Simulation summary

formula	case	functional	Al-N bond length to the leaving ligand in the reactant [Å]	sum of Wiberg-Mayer bond orders to the leaving ligand	relaxed force constant of the bond that breaks [N/m]	atoms-in-molecules (AIM) charge on the leaving ligand in the reactant [e]	electronic dissociation energy with fragments kept at their geometries in the reactant [kJ/mol]
the gas-phase reaction AlMe2(NMe2) → AlMe2 + NMe2	-	PBE0-D3(BJ)	1.781	0.92	371	-0.80	393
the gas-phase reaction Al(NH2)2(NMe2) → Al(NH2)(NMe2) + NH2	-	PBE0-D3(BJ)	1.771	0.89	384	-0.82	444
the gas-phase reaction Al(NEt2)3 → Al(NEt2)2 + NEt2	-	PBE0-D3(BJ)	1.788	0.86	352	-0.81	387
gas-phase reaction AlEt3(NH3) → AlEt3 + NH3	-	PBE0-D3(BJ)	2.071	0.40	99	0.02	132
gas-phase reaction AlMe2(hmds) → AlMe2 + hmds	hmds: bis(trimethylsilyl)amido	PBE0-D3(BJ)	1.807	0.78	312	-0.82	474
gas-phase reaction AlCl3(NHMe2) → AlCl3 + HNMe2	-	PBE0-D3(BJ)	1.992	0.42	153	0.03	232
gas-phase reaction AlMeCl2(NMe3) → AlMeCl2 + NMe3	-	PBE0-D3(BJ)	2.033	0.40	128	0.02	206
gas-phase reaction AlMe2(NHiPr) → AlMe2 + NHiPr	-	PBE0-D3(BJ)	1.775	0.96	377	-0.81	428